Computed values

* the reaction C2H2* → 2 CH* on Al-terminated Al3Ti(110): optB88-vdW//rev-vdW-DF2 (remark: not checked against measurements) reaction energy at infinite separation of the adsorbed species 0.13 eV
* H–Rh pair (neutral atoms, isolated), Rh → H (at rest), vs. E_lab, classical scattering on the repulsive part of V(r), lowest state found: scalar-relativistic r2SCAN (remark: not checked against measurements) nuclear stopping cross section at 10309 eV 204 eV Å², nuclear stopping cross section at 30927 eV 303 eV Å², nuclear stopping cross section at 103089 eV 360 eV Å², nuclear stopping cross section at 309266 eV 343 eV Å²
* the gas-phase dissociation NH2I⁺ → NH2⁺ + I: ωB97M-V//ωB97X-D3(BJ) (remark: not checked against measurements) energy change on dissociation at 0 K 3.96 eV
* amorphous Ga2O3, O atom (bonded to 3 Ga; 3.01 Å from the defect) at an O vacancy holding one H (charge -1; as H on metal; the missing O was bonded to 3 Ga; nearest metals Ga at 1.3 Å, Ga at 1.8 Å, Ga at 2.5 Å, Ga at 3.0 Å and Ga at 3.1 Å): HSE06 on r2SCAN geometries (remark: such values missed their lab check; a learned potential made the glass; metals trap two of the electrons, and in HSE06 such forms are almost never as stable as charge +1) nuclear quadrupole coupling constant C_Q of ¹⁷O 5.81 MHz